Calculated properties

When the (10-10) surface of Sc6PtSe2 in P-62m (12.9 Å film) is calculated with MS-B86bl (remark: doubtful: it includes the strain energy of another functional's geometry), the E_surf is 0.7 J/m2.
We ran HSE06 on the (11-20) surface of BaCaAs2 in P-6m2 (7.1 Å film) (remark: doubtful: it includes the strain energy of another functional's geometry) and found that its E_surf is 0.8 J/m2.
When the (110) Sr2OsH6 surface in Fm-3m (8.0 Å slab) is calculated with r2SCAN+SOC, the E_surf is 0.8 J/m2.
We ran PET-MAD-S 1.6+D3(BJ) (machine-learned potential) on the (100) surface of Sr2CdPAs in Cmc21 (8.7 Å film) and found that its E_surf is 1.1 J/m2.
When the (100) ordered Hf0.5Zr0.5Zn2 surface in Immm (4.3 Å slab) is calculated with r2SCAN, the E_surf is 1.7 J/m2.
We ran r2SCAN on the (100) surface of Ta4WC5 in C2/m (9.0 Å film) and found that its E_surf is 3.2 J/m2.
When the (001) Fe4Pt2Pd3 surface in C2/m (15.3 Å slab) is calculated with LDA (remark: doubtful: it includes the strain energy of another functional's geometry), the E_surf is 2.5 J/m2.
We ran MACE-MPA-0 (machine-learned potential) on the (001) ScHfAg surface in Pnma (12.0 Å slab) and found that its E_surf is 2.0 J/m2.
We ran PBEsol on the (001) NbNiAs surface in Pnma (3.6 Å slab) and found that its E_surf is 1.9 J/m2.
We ran SevenNet-0 (machine-learned potential) on the (010) surface plane of tsumgallite (HGaO2) (7.4 Å slab) and found that its E_surf is 1.1 J/m2.
We ran PBEsol on the (110) surface of Ti4AuZn in P4/mmm (4.2 Å film) and found that its E_surf is 2.0 J/m2.
We ran HSE06 on the (100) GaTaO4 surface in C2/m (6.0 Å slab) and found that its E_surf is 1.8 J/m2.
When the (010) B3NPAs surface in Cm (7.4 Å slab) is calculated with r2SCAN+D4, the E_surf is 0.1 J/m2.
We ran PET-MAD-S 1.6 (machine-learned potential) on the (11-20) MgPb3S2Se2 surface in R3m (8.2 Å slab) and found that its E_surf is 0.3 J/m2.
When the (100) MgZn2S2Se surface in Imm2 (9.7 Å slab) is calculated with PBEsol, the E_surf is 0.5 J/m2.
When the (100) surface of NaAgIn2Te4 in I-42m (6.4 Å film) is calculated with PBEsol+D3(BJ) (remark: doubtful: it includes the strain energy of another functional's geometry), the E_surf is 0.8 J/m2.